Computed values

amorphous germanium-silicon-sulfur (14 at.% Ge, 36 at.% Si and 50 at.% S)
functional: r²SCAN with HSE06's shift
remark: a learned potential made the glass
refractive index at 1550 nm: 2.405

amorphous Sb41As20Te39
functional: r²SCAN with HSE06's shift
remark: a learned potential made the glass
refractive index at 1550 nm: 5.404